crystal, symmetry, case, method, remark, result
ZnCu2SiTeSe3 (110) surface, Cm, "top layer a half layer of Zn, then Se, from the bulk band edges", r²SCAN, -, electron affinity 4.46 eV
stannite ZnCu2SiTe4, -, V_Cu, r2SCAN+rVV10 with HSE06 band edges, -, transition level above valence band (0/-1) 0.04 eV; transition level below conduction band (0/-1) 0.99 eV
Ga3O7P, R3m, Si_Ga, HSE06, -, transition level above valence band (+1/0) 5.37 eV; transition level below conduction band (+1/0) 0.06 eV
BaCuSe2O6, Pmn21, -, r²SCAN, -, nearest neighbours (Se–O) 1.67 Å; nearest neighbours (Cu–O) 1.93 Å; nearest neighbours (Ba–O) 2.77 Å
Heusler Pd2HfAl, Fm-3m, "(111) surface, ending in half a plane of Al over Pd", r²SCAN, -, outer atoms move out from slab middle (Al) -0.30 Å
HgCu2SiTe2Se2, C2, "V_Cu, growth conditions giving the lowest defect formation energy", r2SCAN+rVV10 with HSE06 band edges, -, formation energy with Fermi level in mid gap 0.07 eV
CuGaTe0.5Se1.5, I-42d, random alloy, r2SCAN+rVV10, -, formation energy -0.49 eV/atom
SnTe3O8, Ia-3, Sn_Te, DD-RSH-CAM, further charges may be stable, transition level above valence band (0/-1) 3.19 eV; transition level below conduction band (0/-1) 2.62 eV; transition level above valence band (-1/-2) 3.60 eV; transition level below conduction band (-1/-2) 2.21 eV